With ωB97M-V//ωB97X-D3(BJ), we obtain for the gas-phase protolysis Pt(CH3)3Cp + PH3 → Pt(CH3)2(PH2)Cp + CH4 (remark: this method missed its lab check on activation energies) a H(TS) − H(separated reactants) at 298 K on the singlet (S = 0) surface of 175.8 kJ/mol.
Calculations on the gas-phase abstraction Mo((CH3)3CN)2(N(CH3)2)2 + H → Mo((CH3)3CN)2(CH3NCH2)(N(CH3)2) + H2 with PW6B95-D3(BJ)//ωB97X-D3(BJ) (remark: the same calculation in ωB97M-V missed its lab check on activation energies) yield an activation enthalpy at 298 K relative to the separated reactants on the doublet surface of -1.2 kJ/mol.
With ωB97M-V//ωB97X-D3(BJ), we obtain for the gas-phase oxidative addition Ru(CO)4 + H2S → RuH(SH)(CO)4 (remark: this method missed its lab check on activation energies) a H(TS) − H(separated reactants) at 298 K on the singlet (S = 0) surface of -32.7 kJ/mol.
With PW6B95-D3(BJ)//ωB97X-D3(BJ), we obtain for the protonolysis reaction AlCl3 + CH3C(O)OH → Al(CH3C(O)O)Cl2 + HCl in the gas phase (remark: the same calculation in ωB97M-V missed its lab check on activation energies) a H(TS) − H(separated reactants) at 298 K on the singlet (S = 0) surface of -37.0 kJ/mol.
With r²SCAN-D4//ωB97X-D3(BJ), we obtain for the gas-phase reaction SiH2ClF + HF → SiH2F2 + HCl (remark: the same calculation in ωB97M-V missed its lab check on activation energies) a H(TS) − H(separated reactants) at 298 K on the singlet (S = 0) surface of 78.8 kJ/mol.
Calculations on the gas-phase oxidative-addition pathway from Rh(CH2CHCH2)(CO) + CH3OH to RhH(CH2CHCH2)(CH3O)(CO) with r²SCAN-D4//ωB97X-D3(BJ) (remark: the same calculation in ωB97M-V missed its lab check on activation energies) yield a H(TS) − H(separated reactants) at 298 K on the singlet (S = 0) surface of 5.6 kJ/mol.
With ωB97M-V//ωB97X-D3(BJ), we obtain for the gas-phase ligand exchange Ru(Et)Cp(CO)2 + GeH4 = RuHCp(CO)2 + GeH3CH2CH3 (remark: not checked against measurements; part of the path wasn't followed, so the barrier may be higher) a H(TS) − H(separated reactants) at 298 K on the singlet (S = 0) surface of 193.6 kJ/mol.
With r²SCAN-D4//ωB97X-D3(BJ), we obtain for the gas-phase abstraction Rh(EtCp)(cod) + H → Rh(cyclo[C(CHCH3)CHCHCHCH])(cod) + H2 (cod: 1,5-cyclooctadiene) (remark: the same calculation in ωB97M-V missed its lab check on activation energies) an activation enthalpy at 298 K relative to the separated reactants on the doublet surface of -17.5 kJ/mol.
Calculations on the gas-phase protolysis SnCl4 + PH3 → Sn(PH2)Cl3 + HCl with PW6B95-D3(BJ)//ωB97X-D3(BJ) (remark: the same calculation in ωB97M-V missed its lab check on activation energies) yield a H(TS) − H(separated reactants) at 298 K on the singlet (S = 0) surface of 109.8 kJ/mol.
Calculations on the gas-phase reaction SiF4 + H2O2 → SiF3OOH + HF with PW6B95-D3(BJ)//ωB97X-D3(BJ) (remark: the same calculation in ωB97M-V missed its lab check on activation energies) yield a H(TS) − H(separated reactants) at 298 K on the singlet (S = 0) surface of 112.9 kJ/mol.
With r²SCAN-D4//ωB97X-D3(BJ), we obtain for the gas-phase oxidative addition WCp2 + HF → WHCp2F (remark: the same calculation in ωB97M-V missed its lab check on activation energies; strong spin-orbit coupling is left out) a ΔH‡ (298 K, triplet path, vs. separated reactants) of 37.3 kJ/mol.
Calculations on the gas-phase protolysis MoH2Cp2 + HN(CH3)2 → MoH(N(CH3)2)Cp2 + H2 with r²SCAN-D4//ωB97X-D3(BJ) (remark: the same calculation in ωB97M-V missed its lab check on activation energies) yield a H(TS) − H(separated reactants) at 298 K on the singlet (S = 0) surface of 257.6 kJ/mol.